Relaxed structures from a DFT study of these cases:
- an O vacancy with added NH near the interface of amorphous HfO2 on amorphous Al2O3
- an O vacancy near the interface of amorphous HfO2 on amorphous Al2O3

They can include metastable forms and reference structures, such as a clean host or a free molecule. Learned potentials proposed many of the starting structures, and made any amorphous part.

A periodic cell (Al52HHf40NO157, charge +1, net moment 1 μB), relaxed in r2SCAN:
251
Lattice="11 0 0 0 11 0 0 0 23.3476" pbc="T T T"
Al 7.764 5.732 0.012
Al 3.29 7.161 0.052
O 0.737 4.514 0.165
Hf 0.034 6.551 0.264
Hf 1.173 9.498 0.351
Hf 4.679 2.288 0.454
O 9.657 3.083 0.532
O 2.406 0.166 0.551
O 3.74 5.452 0.554
O 7.08 7.249 0.654
Hf 8.157 1.841 0.828
Hf 4.49 9.99 0.997
Hf 8.038 8.938 1.096
O 1.709 7.604 1.217
O 10.018 8.219 1.157
O 4.398 7.828 1.356
O 8.568 10.974 1.481
O 7.474 4.973 1.615
O 0.965 1.935 1.687
O 6.292 9.819 1.812
Hf 5.361 5.818 1.851
O 4.408 1.127 2.02
O 5.055 3.746 1.964
O 10.184 5.644 2.04
Hf 0.046 3.761 2.15
O 0.846 9.869 2.36
O 7.065 1.767 2.648
Hf 2.327 0.713 2.75
O 3.41 9.92 2.692
O 1.649 4.408 3.01
Hf 2.874 7.988 3.112
Hf 10.637 8.33 3.137
O 8.426 9.028 3.176
O 3.895 6.277 3.339
Hf 8.428 5.267 3.366
Hf 7.347 10.876 3.377
O 9.524 3.472 3.538
O 6.573 6.448 3.506
Hf 5.279 2.613 3.664
O 1.143 7.179 3.767
O 3.459 1.816 4.122
O 9.42 6.975 4.188
O 1.24 0.826 4.433
O 7.054 3.949 4.352
O 8.944 0.512 4.48
O 4.497 4.226 4.589
Hf 2.605 5.1 4.553
Hf 7.464 7.931 4.741
O 6.3 9.712 4.702
Hf 8.374 2.468 5.02
O 3.216 8.444 5.021
O 10.762 9.124 5
O 6.434 1.521 5.155
Hf 10.747 0.081 5.472
O 1.868 3.483 5.523
Hf 5.763 5.522 5.588
O 7.792 6.004 5.671
O 5.743 7.526 5.882
Hf 10.676 7.181 6.05
Hf 4.651 9.262 6.033
O 4.149 0.225 6.095
Hf 2.604 1.595 6.056
O 10.278 2.031 6.137
O 10.161 5.114 6.098
O 1.474 6.051 6.075
O 8.505 8.648 6.236
O 3.912 5.595 6.712
O 1.406 0.002 6.818
O 4.286 2.765 6.858
O 8.165 3.178 6.865
Hf 0.716 4.152 7.022
Hf 5.622 1.24 7.202
O 0.997 8.198 7.341
Hf 8.486 5.115 7.41
O 9.901 10.621 7.43
O 7.708 0.842 7.527
O 6.371 4.989 7.471
Hf 7.915 9.85 7.619
Hf 2.64 6.941 7.722
O 5.878 10.119 7.695
O 1.62 2.426 7.815
O 9.65 6.972 7.807
O 3.741 8.687 7.888
Hf 9.443 1.772 8.031
Hf 4.728 4.155 8.319
O 10.136 3.779 8.358
Hf 0.673 9.935 8.358
O 1.485 5.375 8.459
O 3.908 0.833 8.695
O 5.924 2.533 8.836
O 4.101 5.94 9.303
O 0.015 0.831 9.369
O 8.466 5.484 9.444
O 8.404 9.232 9.407
Hf 4.299 9.975 9.449
Hf 2.184 1.679 9.627
O 3.237 3.513 9.621
O 2.134 10.366 9.74
Hf 9.466 7.353 9.821
O 8.877 2.189 9.942
O 0.017 8.678 9.924
O 2.273 7.325 9.999
O 5.784 8.479 10.058
Hf 2.245 5.207 10.319
O 5.885 0.006 10.422
Hf 9.703 4.014 10.381
O 0.878 3.71 10.534
Hf 5.488 2.025 10.766
Hf 4.48 7.193 10.888
O 5.424 4.035 10.965
O 10.557 6.015 10.973
Hf 7.239 9.627 11.073
O 3.649 1.492 11.243
Hf 10.178 0.855 11.282
O 3.631 9.021 11.276
Hf 1.514 8.91 11.385
H 8.192 5.622 11.451
O 8.341 7.785 11.491
O 1.235 1.424 11.636
N 8.089 4.653 11.75
O 8.254 0.281 11.76
O 3.204 5.945 12.042
O 10.13 2.769 12.052
O 10.947 10.112 12.106
Al 0.867 3.154 12.24
Al 6.272 4.782 12.23
O 6.015 6.549 12.15
O 6.434 2.097 12.635
Al 2.72 1.192 12.743
Al 10.764 6.216 12.733
O 1.088 7.441 12.837
Al 7.417 7.355 12.994
O 6.863 9.12 13.023
O 0.686 4.755 13.088
O 2.094 10.445 13.24
Al 8.085 1.361 13.279
O 2.231 2.883 13.388
O 9.055 6.138 13.495
O 4.231 0.632 13.644
O 9.817 0.79 13.649
Al 2.716 6.606 13.647
Al 0.301 10.684 13.872
O 6.578 4.571 13.961
O 3.521 8.188 14.014
Al 5.597 1.578 14.144
O 8.619 2.844 14.243
Al 8.341 4.57 14.206
Al 3.562 10.015 14.275
O 7.002 0.524 14.51
O 4.364 5.849 14.509
Al 1.506 4.089 14.691
Al 6.809 9.77 14.677
O 6.771 7.286 14.765
O 0.831 1.202 14.918
Al 10.198 2.13 14.914
Al 4.883 7.53 15.035
O 1.927 5.84 15.092
Al 5.333 4.594 15.214
O 10.767 9.655 15.211
O 10.789 3.842 15.346
O 5.166 9.494 15.297
O 5.194 2.78 15.419
O 8.172 9.219 15.663
O 3.064 10.821 15.791
O 8.398 5.21 15.894
O 2.371 3.204 16.008
Al 8.156 7.381 15.977
Al 2.169 1.347 16.056
O 9.935 7.103 16.196
O 9.593 1.242 16.317
Al 9.296 10.441 16.381
Al 10.229 5.203 16.483
Al 0.034 8.473 16.501
O 4.275 7.338 16.695
Al 2.264 6.272 16.828
O 5.824 4.897 16.932
Al 4.312 10.311 17.032
Al 5.489 2.376 17.198
O 1.599 7.938 17.154
O 5.314 0.701 17.405
O 7.226 2.86 17.397
Al 7.599 4.672 17.41
O 0.704 5.533 17.381
O 7.313 7.178 17.535
Al 8.5 1.673 17.601
O 10.333 9.709 17.641
O 8.006 10.995 17.648
O 2.483 1.551 17.762
Al 2.522 3.387 17.802
O 3.169 5.174 17.914
Al 5.562 7.62 17.853
O 9.576 4.395 17.984
O 5.484 9.333 18.045
O 2.927 10.077 18.218
O 4.389 3.162 18.438
Al 4.868 4.976 18.499
Al 2.087 8.663 18.703
Al 6.815 10.29 18.703
O 1.149 3.544 18.961
Al 0.151 5.049 19.058
O 7.603 5.145 19.131
O 9.127 2.069 19.168
O 5.279 6.581 19.212
Al 2.663 0.512 19.273
Al 7.979 7.005 19.317
Al 10.668 10.383 19.254
O 9.698 6.921 19.537
O 7.604 8.892 19.522
O 0.831 0.644 19.558
Al 8.812 3.857 19.634
O 0.658 9 19.695
O 1.096 6.269 19.989
O 3.038 7.928 19.961
O 6.68 0.45 20.119
Al 0.973 2.31 20.216
O 2.726 1.998 20.31
O 5.334 4.439 20.302
Al 3.952 3.214 20.426
O 9.43 10.786 20.415
Al 10.985 7.574 20.485
Al 8.251 1.286 20.559
O 10.265 4.247 20.575
O 3.756 10.654 20.558
Al 2.669 6.323 20.808
O 7.829 3.054 20.898
Al 5.701 6.102 21.018
O 7.234 7.008 21.034
O 2.959 4.543 21.144
Al 7.219 8.75 21.231
Al 3.954 8.899 21.165
Al 5.261 0.319 21.28
O 5.048 2.253 21.452
O 5.633 9.39 21.57
Al 6.369 3.499 21.674
O 4.299 6.977 21.745
O 0.458 2.417 21.927
O 0.065 8.108 22.195
Al 9.528 10.634 22.162
O 8.466 1.02 22.333
Al 10.363 3.876 22.373
O 6.373 5.109 22.444
O 1.92 6.359 22.458
O 8.369 9.316 22.455
O 9.426 5.549 22.744
O 3.09 8.968 22.806
Al 2.492 4.569 22.925
O 0.068 10.965 22.907
O 5.153 0.396 23.057
Al 1.33 1.553 23.294
O 6.611 2.729 23.325
O 2.809 2.803 23.25

A periodic cell (Al52HHf40NO157, charge +2), relaxed in r2SCAN:
251
Lattice="11 0 0 0 11 0 0 0 23.3476" pbc="T T T"
Al 3.315 7.16 0.015
O 0.776 4.517 0.147
Hf 0.068 6.555 0.208
Hf 1.201 9.477 0.376
Hf 4.721 2.315 0.453
O 9.705 3.075 0.514
O 3.768 5.455 0.532
O 2.435 0.145 0.588
O 7.157 7.301 0.58
Hf 8.209 1.833 0.83
Hf 4.542 9.994 0.977
Hf 8.124 8.953 1.121
O 1.775 7.566 1.152
O 10.129 8.254 1.161
O 4.438 7.836 1.322
O 8.632 10.978 1.51
O 7.49 5.01 1.553
O 0.999 1.921 1.692
O 6.347 9.836 1.799
Hf 5.35 5.825 1.854
O 4.433 1.186 2.03
O 5.094 3.772 1.957
O 10.227 5.692 2.035
Hf 0.099 3.767 2.132
O 0.985 9.727 2.429
O 7.101 1.772 2.647
O 3.526 9.954 2.696
Hf 2.362 0.704 2.777
O 1.69 4.365 3.007
Hf 2.907 8.024 3.047
Hf 10.707 8.161 3.175
O 8.445 8.984 3.196
Hf 8.431 5.242 3.287
O 3.932 6.308 3.333
Hf 7.377 10.88 3.379
O 9.557 3.477 3.52
O 6.621 6.446 3.518
Hf 5.266 2.633 3.658
O 1.261 7.042 3.683
O 3.446 1.836 4.138
O 7.099 3.976 4.348
O 9.406 6.896 4.253
O 8.962 0.531 4.492
O 1.227 0.818 4.451
O 4.48 4.238 4.573
Hf 2.54 5.215 4.565
Hf 7.444 7.918 4.754
O 6.375 9.736 4.768
Hf 8.389 2.493 5.022
O 3.141 8.504 4.967
O 10.766 9.055 4.99
O 6.443 1.543 5.131
Hf 10.74 0.021 5.466
O 1.857 3.534 5.552
Hf 5.661 5.551 5.611
O 5.701 7.57 5.836
O 7.692 6.052 5.86
O 4.118 0.224 6.027
Hf 4.574 9.254 6.014
Hf 2.58 1.62 6.077
O 1.228 6.053 6.061
O 10.241 2.039 6.205
O 9.958 5.066 6.219
Hf 10.374 7.148 6.211
O 8.562 8.528 6.312
O 3.744 5.843 6.433
O 1.361 10.987 6.842
O 4.279 2.765 6.881
O 8.056 3.128 6.914
Hf 0.604 4.127 6.99
Hf 5.617 1.197 7.106
O 0.772 8.152 7.409
O 9.843 10.578 7.422
O 7.686 0.76 7.516
O 6.187 4.986 7.533
Hf 8.286 5.05 7.51
Hf 2.495 6.923 7.64
Hf 7.858 9.777 7.644
O 5.815 10.105 7.673
O 1.537 2.43 7.821
O 3.614 8.695 7.841
Hf 9.369 1.732 8.066
O 9.429 6.791 8.064
O 10.023 3.781 8.443
O 1.419 5.33 8.427
Hf 0.605 9.934 8.364
Hf 4.74 3.95 8.502
O 3.747 0.805 8.578
O 5.888 2.269 8.839
O 3.987 5.881 9.178
O 10.903 0.798 9.393
Hf 4.23 10.009 9.371
O 8.36 9.209 9.454
Hf 2.126 1.661 9.598
O 3.146 3.497 9.703
O 2.061 10.372 9.741
O 8.141 5.291 9.815
O 5.736 8.496 9.924
O 8.807 2.192 10.033
O 2.216 7.334 9.96
Hf 9.459 7.403 9.986
O 10.956 8.688 9.991
Hf 2.146 5.214 10.306
Hf 9.742 3.975 10.418
O 5.844 10.973 10.4
O 0.819 3.637 10.472
O 5.63 3.987 10.501
Hf 4.357 7.221 10.691
Hf 5.562 1.916 10.87
O 10.591 5.955 10.944
Al 6.788 5.144 10.974
Hf 7.137 9.561 11.094
O 3.684 1.449 11.201
O 3.613 9.055 11.208
Hf 10.124 0.836 11.337
Hf 1.522 8.964 11.389
O 1.226 1.4 11.613
O 8.3 7.711 11.618
O 6.016 6.523 11.73
O 8.214 0.19 11.796
O 3.278 5.957 11.942
O 10.14 2.834 12.112
O 10.919 10.111 12.122
Al 0.928 3.112 12.204
N 7.585 4.392 12.497
H 7.118 3.48 12.626
Al 2.76 1.162 12.71
O 6.419 1.975 12.721
Al 10.97 6.198 12.704
O 1.219 7.453 12.777
O 0.973 4.764 12.93
Al 7.164 7.192 12.975
O 6.637 8.999 12.985
O 2.091 10.424 13.161
Al 8.049 1.276 13.357
O 2.278 2.808 13.362
O 9.823 0.795 13.624
O 9.509 6.056 13.593
Al 2.838 6.59 13.568
O 4.219 0.601 13.669
O 7.05 5.183 13.674
Al 0.317 10.681 13.866
O 3.519 8.2 14.006
Al 8.776 4.549 14.148
Al 3.518 9.992 14.228
O 8.58 2.786 14.353
O 4.538 5.969 14.383
O 7.054 0.376 14.526
Al 5.566 1.409 14.455
Al 1.62 4.068 14.62
Al 6.831 9.632 14.654
O 6.772 7.344 14.807
O 0.839 1.201 14.885
Al 10.215 2.11 14.903
Al 5.663 4.818 14.975
O 2.089 5.804 15.036
O 5.457 3.082 15.114
Al 4.865 7.616 15.07
O 10.791 3.9 15.168
O 10.804 9.661 15.208
O 5.16 9.493 15.296
O 8.24 9.189 15.628
O 2.931 10.698 15.742
O 8.479 5.256 15.857
Al 2.185 1.303 16.026
O 2.396 3.159 15.968
Al 8.241 7.372 15.976
O 9.662 1.22 16.324
O 10.009 7.128 16.262
O 5.184 0.98 16.421
Al 10.303 5.261 16.436
Al 9.331 10.427 16.356
Al 0.102 8.498 16.51
O 4.346 7.382 16.737
O 5.948 4.919 16.821
Al 2.345 6.269 16.789
Al 5.557 2.624 16.91
Al 4.368 10.406 16.856
O 1.674 7.939 17.124
O 7.296 2.862 17.313
O 0.802 5.498 17.306
Al 7.716 4.649 17.354
O 7.375 7.267 17.536
O 8.015 0 17.622
Al 8.539 1.666 17.573
O 10.371 9.731 17.638
O 2.576 1.519 17.722
Al 2.627 3.365 17.75
O 9.668 4.388 17.929
O 3.258 5.179 17.874
Al 5.643 7.772 17.865
O 5.61 9.551 17.961
O 3.083 10.098 18.181
O 4.507 3.165 18.285
Al 4.973 5.031 18.407
Al 2.205 8.687 18.648
Al 7.008 10.232 18.795
O 1.247 3.53 18.909
Al 0.252 5.025 18.997
O 9.15 2.081 19.139
O 7.682 5.135 19.069
O 5.392 6.64 19.173
Al 10.754 10.396 19.241
Al 2.735 0.512 19.251
Al 8.032 6.977 19.309
O 9.752 6.926 19.517
O 0.914 0.657 19.551
Al 8.897 3.866 19.606
O 7.656 8.835 19.598
O 0.759 9.009 19.644
O 1.173 6.273 19.91
O 3.125 7.937 19.922
O 6.743 0.47 20.096
O 2.828 2.022 20.245
Al 1.067 2.331 20.202
O 5.393 4.457 20.204
Al 4.04 3.243 20.386
Al 0.063 7.578 20.425
O 9.491 10.797 20.384
O 10.366 4.233 20.532
O 3.819 10.663 20.549
Al 8.317 1.313 20.557
Al 2.729 6.324 20.763
O 7.931 3.091 20.913
Al 5.733 6.092 20.983
O 3.031 4.544 21.118
O 7.305 6.941 21.061
Al 4.002 8.907 21.16
Al 5.319 0.33 21.273
Al 7.267 8.677 21.318
O 5.128 2.271 21.411
O 5.691 9.389 21.576
Al 6.446 3.488 21.67
O 4.345 6.979 21.719
O 0.526 2.407 21.91
O 0.098 8.098 22.146
Al 9.587 10.629 22.137
O 8.515 1.01 22.324
Al 10.408 3.864 22.349
O 6.364 5.091 22.419
O 1.956 6.347 22.398
O 8.443 9.316 22.464
O 9.459 5.529 22.713
O 3.12 8.973 22.781
Al 2.529 4.565 22.892
O 0.113 10.955 22.914
O 5.173 0.421 23.046
O 2.849 2.797 23.23
Al 1.37 1.536 23.301
O 6.665 2.72 23.319
Al 7.777 5.766 23.279

A periodic cell (Al52HHf40NO157, charge +2), relaxed in r2SCAN:
251
Lattice="11 0 0 0 11 0 0 0 23.3476" pbc="T T T"
Al 3.294 7.151 0.039
O 0.745 4.507 0.165
Hf 0.05 6.545 0.23
Hf 1.175 9.473 0.386
Hf 4.689 2.297 0.458
O 9.668 3.079 0.538
O 2.411 0.144 0.595
O 3.745 5.445 0.557
O 7.111 7.264 0.64
Hf 8.175 1.832 0.846
Hf 4.509 9.986 0.987
Hf 8.089 8.928 1.124
O 1.739 7.568 1.192
O 10.089 8.24 1.17
O 4.408 7.824 1.348
O 8.582 10.964 1.515
O 7.486 4.987 1.604
O 0.963 1.917 1.7
Hf 5.356 5.812 1.849
O 6.31 9.808 1.813
O 4.431 1.158 2.039
O 5.075 3.755 1.966
Hf 0.066 3.76 2.139
O 10.223 5.696 2.07
O 0.942 9.746 2.432
O 7.111 1.771 2.702
O 3.493 9.94 2.717
Hf 2.336 0.693 2.768
O 1.676 4.362 2.999
Hf 2.917 8.005 3.079
Hf 10.714 8.136 3.16
O 8.418 8.975 3.198
Hf 8.418 5.245 3.351
O 3.943 6.294 3.364
Hf 7.344 10.848 3.37
O 9.528 3.47 3.53
O 6.596 6.451 3.529
Hf 5.251 2.621 3.669
O 1.267 7.028 3.711
O 3.425 1.821 4.132
O 7.044 3.954 4.346
O 9.414 6.92 4.252
O 1.208 0.812 4.436
O 8.924 0.47 4.499
Hf 2.531 5.182 4.543
O 4.452 4.228 4.58
Hf 7.455 7.913 4.763
O 6.364 9.716 4.791
Hf 8.354 2.442 4.981
O 3.181 8.448 5.012
O 10.783 9.031 4.992
O 6.396 1.534 5.175
Hf 10.729 0.008 5.45
O 1.822 3.529 5.53
Hf 5.69 5.535 5.567
O 7.738 5.979 5.748
O 5.716 7.537 5.879
Hf 2.553 1.617 6.047
Hf 4.603 9.265 6.037
O 4.105 0.228 6.082
O 10.227 1.998 6.135
O 1.329 6.078 6.092
O 10.036 5.12 6.181
Hf 10.434 7.189 6.211
O 8.569 8.512 6.322
O 3.819 5.642 6.646
O 4.23 2.773 6.845
O 1.366 10.988 6.823
O 8.091 3.129 6.853
Hf 0.649 4.171 7.014
Hf 5.586 1.245 7.179
Hf 8.342 5.038 7.438
O 0.807 8.161 7.436
O 9.851 10.591 7.414
O 6.272 5.008 7.497
O 7.664 0.799 7.576
Hf 7.864 9.81 7.623
Hf 2.541 6.939 7.692
O 5.825 10.11 7.691
O 1.542 2.437 7.813
O 3.643 8.702 7.87
Hf 9.4 1.732 8.017
O 9.434 6.794 8.056
Hf 4.637 4.135 8.318
O 10.029 3.798 8.365
Hf 0.64 9.962 8.376
O 1.42 5.371 8.472
O 3.845 0.854 8.653
O 5.875 2.542 8.815
O 3.993 5.954 9.241
O 10.966 0.808 9.372
O 8.362 9.256 9.43
Hf 4.252 10.013 9.413
Hf 2.143 1.694 9.62
O 3.18 3.525 9.629
O 2.104 10.387 9.743
O 8.243 5.437 9.857
O 8.878 2.167 9.96
O 2.219 7.355 10.021
Hf 9.471 7.436 9.973
O 5.749 8.516 10.012
O 10.97 8.728 9.991
Hf 2.179 5.23 10.34
O 5.854 0.051 10.371
Hf 9.776 3.935 10.382
O 0.88 3.638 10.515
Hf 5.464 2.058 10.762
Hf 4.401 7.235 10.799
O 5.374 4.065 10.891
O 10.619 5.998 10.956
Hf 7.16 9.689 11.066
O 3.634 1.484 11.222
N 8.053 4.908 11.23
Hf 10.164 0.826 11.313
O 3.616 9.064 11.255
Hf 1.52 8.939 11.427
O 1.22 1.389 11.637
O 8.322 7.858 11.614
O 8.234 0.28 11.777
H 8.558 5.588 11.812
Al 6.319 4.89 12.024
O 3.236 5.965 12.006
O 10.135 2.786 12.08
O 5.945 6.622 12.059
O 10.929 10.105 12.145
Al 0.906 3.105 12.245
O 6.438 2.11 12.598
Al 2.734 1.156 12.732
Al 10.884 6.164 12.736
O 1.141 7.44 12.839
O 0.871 4.737 13.012
Al 7.21 7.48 12.97
O 6.684 9.209 13.011
O 2.093 10.43 13.228
Al 8.08 1.374 13.287
O 2.257 2.808 13.399
O 9.275 5.935 13.457
O 4.242 0.615 13.639
O 9.816 0.8 13.642
Al 2.785 6.596 13.634
O 6.737 4.675 13.747
Al 0.299 10.69 13.896
O 3.533 8.199 14.018
Al 5.59 1.602 14.113
Al 8.459 4.568 14.243
O 8.614 2.836 14.26
Al 3.557 10.011 14.279
O 6.995 0.564 14.507
O 4.449 5.897 14.465
Al 1.567 4.067 14.678
O 6.795 7.306 14.738
Al 6.783 9.831 14.691
O 0.819 1.196 14.935
Al 10.204 2.129 14.921
Al 5.499 4.673 15.087
O 1.999 5.819 15.078
Al 4.882 7.571 15.062
O 10.764 9.661 15.225
O 5.273 2.895 15.296
O 10.804 3.868 15.284
O 5.162 9.498 15.329
O 8.167 9.25 15.63
O 3.019 10.787 15.781
O 8.405 5.238 15.893
O 2.388 3.181 16.008
Al 8.172 7.42 15.976
Al 2.167 1.329 16.067
O 9.945 7.122 16.194
O 9.584 1.242 16.317
Al 9.307 10.441 16.382
Al 10.249 5.223 16.466
Al 0.052 8.482 16.513
O 4.31 7.361 16.719
Al 2.28 6.269 16.822
O 5.871 4.913 16.874
Al 4.329 10.341 17.006
Al 5.498 2.456 17.091
O 1.622 7.939 17.146
O 5.266 0.788 17.16
O 7.241 2.868 17.361
Al 7.633 4.66 17.402
O 0.723 5.532 17.359
O 7.333 7.232 17.536
Al 8.483 1.662 17.6
O 10.339 9.714 17.65
O 8.009 10.979 17.659
O 2.482 1.544 17.769
Al 2.552 3.381 17.799
O 3.189 5.187 17.909
Al 5.588 7.679 17.878
O 9.596 4.39 17.96
O 5.526 9.406 18.067
O 2.966 10.082 18.219
O 4.419 3.18 18.391
Al 4.9 4.999 18.453
Al 2.122 8.665 18.694
Al 6.906 10.24 18.773
O 1.175 3.55 18.955
Al 0.172 5.049 19.044
O 7.627 5.142 19.115
O 9.113 2.071 19.162
O 5.322 6.593 19.206
Al 2.683 0.512 19.277
Al 8.001 6.984 19.327
Al 10.696 10.389 19.26
O 9.725 6.896 19.524
O 0.856 0.646 19.58
Al 8.836 3.854 19.631
O 7.645 8.852 19.583
O 0.685 8.998 19.682
O 1.126 6.269 19.963
O 3.069 7.927 19.953
O 6.706 0.448 20.126
Al 1.009 2.321 20.22
O 2.764 2.008 20.296
O 5.371 4.436 20.276
Al 3.995 3.221 20.403
O 9.451 10.792 20.417
Al 0.011 7.568 20.463
Al 8.273 1.294 20.576
O 10.293 4.242 20.566
O 3.777 10.654 20.567
Al 2.693 6.315 20.791
O 7.875 3.069 20.931
Al 5.708 6.087 21.016
O 2.995 4.537 21.139
O 7.262 6.964 21.065
Al 3.968 8.9 21.17
Al 5.28 0.32 21.285
Al 7.236 8.704 21.292
O 5.078 2.255 21.447
O 5.653 9.38 21.59
Al 6.395 3.492 21.683
O 4.313 6.972 21.744
O 0.474 2.406 21.93
O 0.07 8.092 22.178
Al 9.551 10.626 22.163
O 8.484 1.007 22.351
Al 10.369 3.861 22.366
O 1.931 6.34 22.436
O 6.353 5.094 22.462
O 8.404 9.304 22.476
O 9.433 5.533 22.747
O 3.092 8.964 22.806
Al 2.503 4.556 22.914
O 0.082 10.952 22.934
O 5.154 0.404 23.062
Al 1.334 1.534 23.307
O 6.631 2.716 23.341
O 2.813 2.79 23.255
Al 7.763 5.742 23.334
